Calculated properties

Q: What does r²SCAN give for C replacing O, plus added H, near the interface of an amorphous HfO2 layer on amorphous InGaZnO4 (depth in a-InGaZnO4 = 0.9 Å, relative to interface 1) (remark: one site in one model; one charge is only metastable; includes a wider rearrangement of the stack; the same calculation in HSE06 missed its lab check)?
A: The ε(+1/0) − E_VBM, a-InGaZnO4 is 2.67 eV.

Task: estimate the HSE06 result for Cr on the La site (CrLa) in A-type La2O3 (charge +1, spin 1, about C3v symmetry, nucleus: La with 7 O at 2.36 to 2.67 Å, 3.98 Å from the atom with the most spin, mean of 6 alike) (remark: hardly checked against measurements for such a metal; the isotropic part lacks core polarization).
Answer: smallest-magnitude principal value of the ¹³⁹La hyperfine tensor -0.46 MHz, intermediate-magnitude principal value of the ¹³⁹La hyperfine tensor -0.61 MHz and principal ¹³⁹La hyperfine coupling of largest magnitude -1.53 MHz

Q: What does HSE06 give for the Ta-H pair (Ta_Hf–H_i) in HfZrO4 [No. 7] (total magnetic moment 0 μB for q = -2 and 1 μB for q = -3)?
A: The offset ΔQ of the potential energy curve minima for charge states -2 and -3 is 2.14 amu^½ Å and the max. atomic displacement, -2/-3 is 0.16 Å.

Task: estimate the DD-RSH-CAM result for H on the Sb site (HSb) in GaAlSb2 [No. 115] (chemically ordered alloy).
Answer: lowest charge state that is stable -2 e

Q: What does HSE06 give for interstitial H in amorphous Sn-Zn oxide (Sn:Zn = 2:1) (mean over 4 sites with 1 Sn + 1 Zn around the site) (remark: a learned potential made the glass; probably too shallow; leaves out levels buried in the valence band)?
A: The EKS − E_CBM for the occupied H level, q = -1 is -1.78 eV.

Task: estimate the r²SCAN+rVV10 result for Co adatom on a free-standing 1T-PtS2 monolayer with a nearest-neighbour S divacancy across the layer, one vacancy in the top and one in the bottom face (at the transition state for crossing the sheet).
Answer: deformation energy of the sheet 1.30 eV

Q: What does HISS give for a regular Si-Si bond with added O near the interface of Si4O5N2 on Si(001) (0.1 Å into the amorphous Si4O5N2 from interface 2) (remark: one site in one model; a metastable level in HSE06; the same calculation in HSE06 missed its lab check)?
A: The +2/+1 trap level above the silicon valence band edge is 0.20 eV.

Task: estimate the optB86b-vdW on r²SCAN geometries result for vacancy-assisted Ag migration in IrSi [No. 62] (Ir-site species + V_Ir pair, cell setting b < a < c, chemical-potential range cut off by elemental precipitation or spontaneous vacancies, stability against other compounds not imposed) (remark: the same calculation in r2SCAN missed its lab check; an upper bound; diffusion in real samples may be far faster).
Answer: Ea for diffusion, equilibrium cv, Ir-rich 4.54 eV and Ea for diffusion, equilibrium cv, Si-rich 3.25 eV

Q: What does a mean-field microkinetic model on optB88-vdW//rev-vdW-DF2 (worse than guessing on published processes) give for thermal ALD of Ru on Ru(0001) using Ru(chd)(CO)3 and (CH3)2NNH2 (doses: 10 Pa for 2 s then 100 Pa for 10 s, with 5 s purges, chd: 1,3-cyclohexadiene) (remark: this model missed its lab check; the model has no sink for the precursor's carbon, so any that stays limits growth; unlimited, CVD-like growth from an endless supply of gas, with solid C favoured; not yet steady)?
A: The net growth per cycle of ruthenium at a deposition temperature of 200 °C is 42 atoms/nm².

Task: estimate the HSE06 on r²SCAN geometries result for a Ga atom (bonded to 4 O; 2.68 Å from the defect) at interstitial H (charge -1; as a hydroxyl; nearest metals In at 2.6 Å, In at 2.6 Å, Ga at 2.7 Å, Ga at 2.8 Å and Ga at 3.0 Å) in In-Ga-Zn oxide (amorphous, 1:2:1 metal atomic ratio) (remark: such values missed their lab check; a learned potential made the glass; metals trap two of the electrons, and in HSE06 such forms are almost never as stable as charge +1; includes a lasting rearrangement of the glass).
Answer: ⁷¹Ga quadrupolar coupling constant C_Q 22.9 MHz

Q: What does HSE06 give for a Si vacancy defect (VSi) in zircon-type ZrSiO4 (total magnetic moment 2 μB for q = 0 and 1 μB for q = -1) (remark: the same atoms are lower as another defect; such energies were too low in their lab check)?
A: The vertical luminescence energy for conduction-band electron capture, initial defect charge 0 is 2.58 eV, the Franck-Condon photoionization energy for electron release from charge -1 is 5.51 eV, the classical (Franck-Condon) emission energy for radiative hole capture at charge -1 is 0.95 eV and the vertical optical ionization energy, hole to the valence band, initial charge state 0 is 3.87 eV.

Task: estimate the PBE0-D3(BJ) on r²SCAN+rVV10 geometries result for the reaction Nb-O + HF → Nb-F + H-O of one molecule with one Nb-O bond in Nb2O5 in non-crystalline form (for one 3.99 Å Nb–O bond chosen for its low-energy transition state, attacked Nb coordinated by 6 O, leaving O by 2 Nb, Nb–O–Nb angles 55° and 167° to that bond) (remark: a learned potential made the glass).
Answer: calculated Γ-point band gap of the cell before the molecule is introduced 4.87 eV

Task: estimate the HSE06 ΔSCF on r²SCAN geometries result for an O atom (neighbours Zn at 1.91 Å (which has 3 O), Zn at 1.98 Å (4 O), Zn at 2.05 Å (4 O), In at 2.27 Å (5 O); 1.65 Å from the defect) at an O vacancy (charge +2; the missing O was bonded to 4 Zn; nearest metals Zn at 1.9 Å, Zn at 2.2 Å, Zn at 2.5 Å, Zn at 2.5 Å and Zn at 3.3 Å) in amorphous In-Zn-O with In:Zn = 1:5 (remark: not checked against measurements; a learned potential made the glass; without the cell's charged background, about 0.2 eV higher per unit of positive charge).
Answer: O 1s chemical shift in binding energy, referenced to the average of all O sites in the defect-free film 0.87 eV

Q: What does G0W0@ωB97X-D3(BJ)//ωB97X-D3(BJ) give for gaseous MoCpMe(CO)3 (name: tricarbonyl(cyclopentadienyl)(methyl)molybdenum) (remark: not checked against measurements)?
A: The binding energy of occupied level 13, counted from the highest, with levels of like energy grouped is 18.1 eV, the binding energy of occupied level 14, counted from the highest, with levels of like energy grouped is 18.2 eV, the binding energy of occupied level 15, counted from the highest, with levels of like energy grouped is 18.3 eV, the binding energy of occupied level 16, counted from the highest, with levels of like energy grouped is 18.6 eV, the binding energy of occupied level 17, counted from the highest, with levels of like energy grouped is 18.6 eV and the binding energy of occupied level 18, counted from the highest, with levels of like energy grouped is 21.4 eV.

Q: What does PBEsol give for an ordered alloy with Ir substituting for 1 of 16 Mo atoms in Mo [No. 229] (neutral Mo15Ir supercell, space group Pm-3m, uniaxial tension along [100], transverse stresses relaxed) (remark: not checked against measurements; earlier instabilities weren't tested)?
A: The ideal tensile strength σ_ideal at the first Cauchy stress maximum is 23.5 GPa, the critical engineering strain εc at peak tensile stress is 11.2 % and the solute-induced relative change in the host's ideal strength in tension is -22.1 %.

Q: What does r²SCAN ΔSCF give for an In atom (with a share of the trapped electrons; neighbours O at 2.15, 2.21, 2.28 and 2.63 Å; nearest metal In at 2.77 Å; 3.51 Å from the defect) at interstitial H (charge -1; as a hydroxyl; nearest metals Ga at 2.4 Å, Ga at 2.4 Å, Ga at 2.5 Å, Ga at 2.7 Å and In at 2.9 Å) in amorphous In-Ga-O with In:Ga = 1:2 (remark: not checked against measurements; a learned potential made the glass; metals trap two of the electrons, and in HSE06 such forms are almost never as stable as charge +1; includes a lasting rearrangement of the glass; without the cell's charged background, about 0.2 eV higher per unit of positive charge)?
A: The In 3d chemical shift in binding energy, referenced to the average of all In sites in the defect-free film is -0.34 eV.

Task: estimate the RPBE on r²SCAN geometries result for Zr substituted at the Ta position in non-crystalline Ta50Si20N30 (avg. over sites) (remark: not checked against measurements; a learned potential made the glass).
Answer: formation energy of the substitutional atom, bulk Zr and Ta references -0.80 eV

Task: estimate the RPBE ΔSCF on r²SCAN+rVV10 geometries result for a C atom (in C6H18N3Sn; bonded to 3 H and N; one of 6 alike) of reacted Sn(NMe2)4 (split into C6H18N3Sn (on Cu) and C2H6N (on Cu)) on clean Cu(111) surface (θ = 0.67 nm⁻²) (remark: its lab check passed, but had no case like this; other products may be lower).
Answer: C 1s BE (vs. EF, one-point calibration to experiment) 284.97 eV

Task: estimate the HSE06 result for Pd on Ti's site in tetragonal BaTiO3 [P4mm] (with the pure elements as reservoirs) (remark: the perfect host is probably unstable at 0 K; a lower state may be missing; a hybrid suits this metal reservoir poorly; not checked against measurements).
Answer: formation energy E_f of the defect with charge -3 for a Fermi level at the top of the valence band 15.41 eV

Q: What does RPBE give for B2H6 on unpassivated, bare Pd(111) (molecular adsorption, coverage 0.95 nm⁻²) (remark: at best metastable, as a reacted form is lower in r2SCAN+rVV10)?
A: The minimum H-Pd distance between adsorbate H and surface Pd is 1.86 Å.

Task: estimate the harmonic transition-state theory on optB88-vdW//rev-vdW-DF2 result for the reaction CH3N* → CH3* + N* on Al/Ru-terminated RuAl(110) (remark: the same calculation in rev-vdW-DF2 missed its lab check on barriers).
Answer: log10 of the forward rate coefficient in s⁻¹ at 200 °C -2.4, log10 of the forward rate coefficient in s⁻¹ at 300 °C 0.3, log10 of the forward rate coefficient in s⁻¹ at 400 °C 2.2 and log10 of the site-normalized backward rate constant in s⁻¹ at unit coverages, 300 °C 0.8

Q: What does a mean-field microkinetic model on rev-vdW-DF2 (worse than guessing on published processes) give for thermal Mo(C6H6)2/NH3 ALD of Mo2N on β-Mo2N(001) with Mo/N termination (doses: 10 Pa for 2 s then 100 Pa for 10 s, with 5 s purges) (remark: this model missed its lab check; the model lacks some of a nitride's states, so a lack of growth may be false; the model has no sink for the precursor's carbon, so any that stays limits growth; saturation is unsure, as dense layers rebuild the surface; no growth of Mo2N, with solid C favoured; that may be false, as this functional puts deposition too far uphill; the lack of growth may be false, as a ligand can't leave in the model)?
A: The net growth per cycle of molybdenum at a deposition temperature of 200 °C is 0.00 atoms/nm² and the net growth per cycle of nitrogen at a deposition temperature of 200 °C is 0.00 atoms/nm².

Q: What does G0W0@ωB97X-D3(BJ)//ωB97X-D3(BJ) give for gaseous Al(iBu)Cl2 (name: dichloro(isobutyl)aluminium) (remark: not checked against measurements)?
A: The binding energy of occupied level 8, counted from the highest, with levels of like energy grouped is 13.2 eV, the binding energy of occupied level 9, counted from the highest, with levels of like energy grouped is 14.1 eV, the binding energy of occupied level 10, counted from the highest, with levels of like energy grouped is 14.5 eV, the binding energy of occupied level 11, counted from the highest, with levels of like energy grouped is 15.2 eV, the binding energy of occupied level 12, counted from the highest, with levels of like energy grouped is 15.7 eV and the binding energy of occupied level 13, counted from the highest, with levels of like energy grouped is 16.3 eV.

Q: What does HSE06 on r²SCAN geometries give for Ni hopping between interstitial positions in Ti2AlC [No. 194] (remark: not checked against measurements; a hybrid on so coarse a k-mesh is unreliable in a metal)?
A: The Em in the (001) plane is 0.76 eV.